B2HTaW5 (Amm2)
functional: r2SCAN
volumetric mass density: 17.04 g/cm3
signed distance to the hull of all other phases (positive above): 112 meV per atom
energy of cohesion: 7.13 eV/atom
density of states at the Fermi level: 0.42 per eV per atom

GaNbTi (P63/mmc)
functional: r2SCAN
volume per atom: 16.3 Å³ per atom

FeMnO6Sc2 (Pc)
functional: r2SCAN
E_form: -2.82 eV/atom

BeSiO3 (C2221)
functional: r2SCAN
magnetic moment: 0.00 μB per atom

FNaNi4O4 (I4/mmm)
functional: r²SCAN+rVV10
magnetic moment: 0.00 μB per atom

CsFeO2 (I-42d), transition: Néel
functional: r²SCAN disordered spins, mean field
mean-field Néel temperature T_N from disordered spin configurations: 1785 K

Ca4Mn3RuSi4 (P-4m2)
functional: r2SCAN
volumetric mass density: 3.69 g/cm3
signed distance to the hull of all other phases (positive above): 33 meV per atom
energy of cohesion: 4.12 eV/atom
density of states at the Fermi level: 0.27 per eV per atom

HfTaRh2 (I4/mmm)
functional: PBE
magnetic moment: 0.00 μB per atom

rock-salt YN (Fm-3m)
functional: PBE
modulus of rigidity (G): 121 GPa
Young's modulus: 289 GPa

Ag3AuTe2 (P-1)
functional: r²SCAN+rVV10
modulus of rigidity (G): 14 GPa
Young's modulus: 38 GPa

NaBeP (Pnma)
functional: HSE06
theoretical band-gap energy: 2.22 eV

BaFRhS (P4/nmm)
functional: PBE
magnetic moment: 0.26 μB per atom

N2NaTa (R-3m), spin-restricted
functional: r2SCAN
E_form: -1.12 eV/atom

AsBaK (P63/mmc)
functional: HSE06
theoretical minimum direct band gap: 0.76 eV

Sr(OH)F (strontium hydroxide fluoride) (Cm)
functional: r²SCAN+rVV10
E_form: -2.81 eV/atom

CsI4 (I4/mmm)
functional: r²SCAN+rVV10
E_form: -0.65 eV/atom

AlNaS2 (C2)
functional: r²SCANh
theoretical band-gap energy: 4.18 eV

MnO3V (P-1)
functional: r²SCAN+U
volumetric mass density: 4.82 g/cm3

Ni5Be3 (P4/mmm)
functional: r2SCAN
E_form: -0.28 eV/atom

orthorhombic calcium metastannate
functional: r²SCAN+rVV10
magnetic moment: 0.00 μB per atom

AsNi9 (P-1)
functional: PBE
magnetic moment: 0.36 μB per atom

Mg3Mn2Na5Se10 (C2/m)
functional: r2SCAN
remark: the magnetic order is undecided
maximum local moment m_max: 3.36 Bohr magnetons
spontaneous magnetization: 0.15 T
magnitude of the spin polarisation of the Fermi-level density of states: 4 %
FM stabilisation energy against the most favourable competing order: 2 meV per magnetic atom

B2Co3Ta (P6/mmm)
functional: r2SCAN
volume per atom: 9.7 Å³ per atom

KN2NaO6 (R3m)
functional: r²SCANh
volume per atom: 13.7 Å³ per atom